Simulation summary

crystal & symmetry & method & remark & result \\
\hline
GeAsSe & C2/m & HSE06 with spin–orbit coupling & - & thermoelectric power of the undoped crystal at 600 K with density-of-states scattering -58 μV K⁻¹; thermoelectric power of the undoped crystal at 900 K with density-of-states scattering -57 μV K⁻¹ \\
alpha-LaS$_{2}$ & P2$_{1}$/c & HSE06 with spin–orbit coupling & - & thermoelectric power of the undoped crystal at 600 K with density-of-states scattering -1008 μV K⁻¹ \\
hexagonal Zr$_{2}$NiP$_{2}$ & P6$_{3}$/mmc & HSE06 with spin–orbit coupling & - & thermoelectric power of the undoped crystal at 300 K with density-of-states scattering -2 μV K⁻¹; thermoelectric power of the undoped crystal at 600 K with density-of-states scattering -6 μV K⁻¹; thermoelectric power of the undoped crystal at 900 K with density-of-states scattering -8 μV K⁻¹ \\
tetragonal Ag$_{3}$InGa$_{2}$Se$_{6}$ & I$\bar{4}$ & HSE06 with spin–orbit coupling & - & thermoelectric power of the undoped crystal at 600 K with density-of-states scattering -1015 μV K⁻¹ \\
triclinic NaP$_{15}$ & P$\bar{1}$ & HSE06 with spin–orbit coupling & - & thermoelectric power of the undoped crystal at 900 K with density-of-states scattering -878 μV K⁻¹ \\
tetragonal Zr$_{2}$FePdBi$_{2}$ & I$\bar{4}$2d & HSE06 with spin–orbit coupling & - & thermoelectric power of the undoped crystal at 600 K with density-of-states scattering -678 μV K⁻¹; thermoelectric power of the undoped crystal at 900 K with density-of-states scattering -457 μV K⁻¹ \\
trigonal SrZn$_{2}$As$_{2}$ & P$\bar{3}$m1 & r²SCAN with spin–orbit coupling & The undoped crystal's own electrons and holes change the coefficient by 10 μV/K or more up to 10¹⁹ per cm³ at 900 K, and the second set's often at heavier doping and lower temperature too. Those values hang on the gap, and on giving electrons and holes the same relaxation time. r2SCAN usually makes a gap too narrow. HSE06 gives these bands a gap of 1.05 eV & thermoelectric power of the undoped crystal at 300 K with density-of-states scattering -6 μV K⁻¹ \\
orpiment (As$_{2}$S$_{3}$) & - & r²SCAN with spin–orbit coupling & - & thermoelectric power of the undoped crystal at 900 K with density-of-states scattering 374 μV K⁻¹ \\